First-principles data

r2SCAN + transition-state theory with a kT/h prefactor gives an O vacancy near the interface of amorphous SiO2 on amorphous InGaZnO4 (model 2) (6.6 Å into the amorphous InGaZnO4 from interface 1, total charge +2, reaction: H in the O vacancy + H on a nearby anion → the vacancy + H2) (remark: one path at one site in one model; the reactants have a lower arrangement; not checked against measurements) a log10 of the zero-point-corrected forward rate per second (at 125 °C) of -2.1 and a log10 of the zero-point-corrected forward rate per second (at 400 °C) of 4.3.
HSE06 on r2SCAN geometries gives the (111) coherent twin boundary in Si (space group #227) (ε_⊥ = +3% (tension positive), energies as enthalpies at the resulting constant normal stress) (remark: not checked against measurements) a fault energy of 11.2 mJ/m².
r2SCAN+rVV10 predicts that a free-standing (001) film of 6 cation layers cut from polar orthorhombic (Pca21) Hf0.5Zr0.5O2 (polar axis c, Hf and Zr in alternate planes, with 1 × (O replaced by N on the positive face and H⁺ added on the negative face) per 26 Å² cell) (remark: not checked against measurements; sensitive to the arrangement of H) has a vacuum level at the polarization's positive face minus that at its negative face of 1.52 eV.
r2SCAN+rVV10 gives a C atom (bonded to 3 H and C; one of 2 alike) of intact adsorbed iPrOH on clean m-HfO2(-111) (surface coverage 0.76 nm⁻²) a bond length C-H of 1.09 Å, a bond length C-C of 1.51 Å and a height above the adsorbate-free surface's top heavy atom of 3.0 Å.
DFT-PBEsol predicts that the band of the Si-H stretch of SiH3 bonded to Si (2 modes per cell) at the reacting site after the step Si2H6(g) → Si2H5* + H* (at two bonded surface atoms (bare Ge and bare Ge)) on otherwise H-covered Ge(110) (1.4 nm² cell) (remark: the product may have lower forms) has a mean length of the stretching bonds of 1.501 Å.
ωB97M-V/SMD//B3LYP-D4 predicts that the second transition state in the aqueous cleavage of the Si-H bond of Si(NH2)3-H (a cluster model of hydrogen-rich nitride or polysilazane) by water (3 further explicit waters, in pure water, associative path; at this point: Si-O forms and 2 H transfers) has a Si-H Wiberg bond order (bond to the leaving group) of 0.80, an intrinsic atomic orbital charge on the central Si of 1.51 e, an intrinsic atomic orbital charge on the leaving H of -0.26 e and a Si-O Wiberg bond order (forming bond) of 0.21.
r2SCAN+rVV10 predicts that the reaction Mo(CO)6 → Mo(CO)5* + CO* at a full inhibitor layer of 1,3-dimethylimidazol-2-ylidene (bound by IMe → C5H7N2* + ½ H2; 3.4 per nm²) on clean W(110) (1.48 nm² supercell) (remark: not checked against measurements; other bonds change too) has a reaction energy (from the separated reactants to the adsorbed products) of -2.96 eV.
DFT (r2SCAN) predicts that an excess oxygen atom in a-Ti37Al27C36 (in one cell, at the highest saddle of the easiest endless path, with nearby atoms Al 1.80, Al 1.87, Ti 1.96, Ti 2.46 Å away) (remark: a learned potential made the glass) has an imaginary vibrational frequency of O in the fixed host (lowest of three modes) of 115 cm⁻¹, a vibrational frequency of O in the fixed host (middle of three modes) of 469 cm⁻¹ and a vibrational frequency of O in the fixed host (highest of three modes) of 576 cm⁻¹.
ωB97M-V//ωB97X-D3(BJ) predicts that the CoO⁻ + H dissociation channel of isolated Co(O)H⁻ (remark: not checked against measurements; a ground state's spin is unsure) has a dissociation energy at 0 K of 3.31 eV.
r2SCAN + Boltzmann transport with a constant relaxation time gives Heusler InPd2Sc (relaxed using the r2SCAN functional) (remark: this method missed its lab check on Hall coefficients for a constant mean free path; the lattice has imaginary phonons at 295 K in one or more functionals) an ordinary weak-field Hall coefficient at 295 K (negative if electron-like) of 0.302 ×10⁻¹⁰ m³/C.
transition-state theory on r2SCAN+rVV10 predicts that one triplet O2 molecule in hybrid organosilica glass (SiCOH) with CH2 substituted for one in four bridging oxygens (simulation cell Si32C16O48H32) (site: one cell's bottleneck, ring: 8 Si, 2 C, 6 O, center to nearest atom of undisturbed glass: 1.67 Å, shortest contact: O–H 2.32 Å) (remark: not checked against measurements; the glass is a bond-switching model; the search can miss sites where the gas takes an electron or reacts; uncertain by an order of magnitude or more; a real film may be far more permeable) has a log10 of the permeability in mol/(m s Pa) (that cell's, dilute gas, 25 °C) of -21.6, a log10 of the permeability in mol/(m s Pa) (that cell's, dilute gas, 200 °C) of -19.0 and a log10 of the permeability in mol/(m s Pa) (that cell's, dilute gas, 400 °C) of -17.6.
r2SCAN+rVV10//rev-vdW-DF2 gives the reaction C2H4* → 2 CH2* on Ni-terminated δ-Ni2Si(100) (axes b < a < c) (remark: the same calculation in rev-vdW-DF2 missed its lab check) an activation barrier from the adsorbed reactant of 1.72 eV and an energy of the transition state relative to the gas-phase reactant of 0.19 eV.
scalar-relativistic LDA gives a pair of neutral Br and Y atoms in vacuum (lowest-energy state found, zero impact parameter, as a function of c.m. collision energy) (remark: not checked against measurements) a distance of closest approach (at 1 eV) of 1.849 Å, a distance of closest approach (at 3 eV) of 1.789 Å, a distance of closest approach (at 10 eV) of 1.648 Å, a distance of closest approach (at 30 eV) of 1.438 Å, a distance of closest approach (at 100 eV) of 1.143 Å and a distance of closest approach (at 300 eV) of 0.872 Å.
DFT (r2SCAN) predicts that an In atom (bonded to 6 O; 2.80 Å from the defect) at an O vacancy holding one H (charge -1; as H on metal; the missing O was bonded to 3 In and 1 Ga; nearest metals Ga at 1.4 Å, In at 2.0 Å, In at 2.5 Å, In at 3.6 Å and Ga at 3.9 Å) in amorphous 3:1:1 indium-gallium-zinc oxide (remark: not checked against measurements; a learned potential made the glass; metals trap two of the electrons, and in HSE06 such forms are almost never as stable as charge +1; without the cell's charged background, about 0.2 eV higher per unit of positive charge; with the core hole its sign may differ) has an initial-state In 1s binding-energy shift (relative to its element's mean in the defect-free film) of 0.02 eV and an initial-state In 1s binding-energy shift (relative to the same atom without the defect) of -0.17 eV.
r2SCAN on r2SCAN+rVV10 geometries predicts that one CO molecule in densified form of amorphous SiO2 (diffusion bottleneck of a single cell, in an Si9O9 ring, centered 2.03 Å from the closest atom of the guest-free glass, closest contact d(C–O) = 2.32 Å) (remark: not checked against measurements; the glass is a bond-switching model) has a barrier to permeation (highest point of the easiest path through the glass, relative to the free gas) of 1.43 eV and a barrier to diffusion (highest point of the easiest path through the glass, relative to the lowest site) of 1.49 eV.
r2SCAN+rVV10//rev-vdW-DF2 predicts that the surface reaction Mo(OH)Cl3(ads) + H(ads) → MoCl3(ads) + H2O(ads) on Mo(110) (remark: the same calculation in rev-vdW-DF2 missed its lab check; only an estimate, as no saddle converged; further bonds break past the saddle; the top lies below the separated reactants or products) has an activation barrier from the separately adsorbed reactants of 1.82 eV.
DFT (r2SCAN) predicts that a potassium substitutional on silicon (K(Si)) in 3C-SiC (remark: this charge state isn't settled) has a Bader charge of the K atom (defect charge +1) of 0.71 e.
PBEsol + Boltzmann transport predicts that ScCu2Si2 (space group I4/mmm) (remark: the same calculation in r2SCAN missed its lab check) has an electron mean free path at 295 K, as ρλ over the phonon-limited resistivity (along a) of 19.8 nm, an electron mean free path at 295 K, as ρλ over the phonon-limited resistivity (along c) of 17.2 nm, a current-weighted electron mean free path at 295 K (along a) of 21.0 nm and a current-weighted electron mean free path at 295 K (along c) of 17.6 nm.
DFT (r2SCAN) predicts that an O atom (bonded to 1 Ga and 2 Zn at 1.82 to 1.93 Å) in amorphous gallium zinc oxide with an atomic Ga:Zn ratio of 2:1 (quenched sample no. 1, free of defects) (remark: such values missed their lab check; a learned potential made the glass) has a quadrupole coupling C_Q of ¹⁷O of 4.82 MHz and a field-gradient asymmetry η of 0.35.
a mean-field microkinetic model on optB88-vdW//rev-vdW-DF2 (worse than guessing on published processes) predicts that thermal ALD of Ru on Ru(0001) from Ru(EtCp)(dmpd), then NH3, then H2 (doses: 10 Pa for 2 s then 100 Pa for 10 s then 100 Pa for 10 s, with 5 s purges, dmpd: 2,4-dimethylpentadienyl) (remark: this model missed its lab check; the model has no sink for the precursor's carbon, so any that stays limits growth; no growth of Ru, with solid C favoured; that may be false, as this functional puts deposition too far uphill) has a net Ru growth per cycle (100 °C) of 0.00 atoms/nm² and a net Ru growth per cycle (300 °C) of 0.028 atoms/nm².
LAK on r2SCAN geometries predicts that an O atom (bonded to 3 In and 1 Ga; to 3 In without the defect; 3.57 Å from the defect) at interstitial H (charge -1; as a hydroxyl; nearest metals Zn at 2.5 Å, In at 2.9 Å, Ga at 3.3 Å, Ga at 3.4 Å and Zn at 3.6 Å) in amorphous InGaZnO4 of low density (4.75 g/cm³) (remark: such values missed their lab check; a learned potential made the glass; it may ionize in a larger cell; metals trap two of the electrons, and in HSE06 such forms are almost never as stable as charge +1) has a quadrupole coupling C_Q of ¹⁷O of 4.64 MHz.
transition-state theory on r2SCAN+rVV10 (no better than guessing on published processes) gives the initial uptake of dicarbonyl(methylcyclopentadienyl)(nitrosyl)molybdenum after the inhibitor acetylacetone (enol) (100 Pa; a layer with a one-molecule gap in each cell wherever it stays) on bare molybdenum(110) versus amorphous SiO2, OH coverage 4.1 nm⁻² (precursor partial pressure 10 Pa) (remark: this method missed its lab check on sticking probabilities; first steps on ideal surfaces, not a film's selectivity; one patch of a glass that a learned potential made; the slab has a lower form; this approach missed its lab check on selectivity; uptake on Mo(110) may be too high) a log10 of the uptake rate on Mo(110) over that on SiO2 (150 °C) of 13.4, a log10 of the uptake rate on Mo(110) over that on SiO2 (250 °C) of 11.8 and a log10 of the uptake rate on Mo(110) over that on SiO2 (350 °C) of 10.7.
DFT (r2SCAN) predicts that a Zn atom (bonded to 4 O; 3.24 Å from the defect) at interstitial H (charge -1; as H on metal; nearest metals Zn at 1.7 Å, Zn at 1.7 Å, Zn at 2.5 Å, Zn at 2.7 Å and Zn at 2.8 Å) in amorphous indium zinc oxide with an atomic In:Zn ratio of 1:3 (remark: not checked against measurements; a learned potential made the glass; usually not the lowest form at this charge; without the cell's charged background, about 0.2 eV higher per unit of positive charge; with the core hole its sign may differ) has an initial-state Zn 1s binding-energy shift (relative to its element's mean in the defect-free film) of -0.69 eV and an initial-state Zn 1s binding-energy shift (relative to the same atom without the defect) of -0.16 eV.
DFT (r2SCAN) gives B on Si's site next to Si on N's site in beta-Si3N4 (space group P63/m) (in its lowest form at each charge) (remark: the supercell may bias an open shell's anisotropy; not checked against measurements) a lowest principal value of the elastic dipole (positive if it expands the crystal) (charge +1, Fermi level at the valence band top) of -11.3 eV, a middle principal value of the elastic dipole (positive if it expands the crystal) (charge +1, Fermi level at the valence band top) of 18.3 eV and a highest principal value of the elastic dipole (positive if it expands the crystal) (charge +1, Fermi level at the valence band top) of 22.0 eV.